Simulation summary

With r²SCAN+rVV10, we obtain for a free-standing (111) film of 5 cation layers cut from polar orthorhombic (Pca21) ZrO2 (polar axis c, at +1.5% biaxial strain, bare) (remark: not checked against measurements; includes the effect of the field from its faces' net charge) an excess normal force per unit width per face along the 7.28 Å cell edge (positive in tension) of 2.25 N/m, an excess stress per surface transverse to the 7.28 Å cell edge (positive values tensile) of 1.05 N/m and an absolute in-plane excess shear stress per surface parallel to the 7.28 Å cell edge of 0.17 N/m.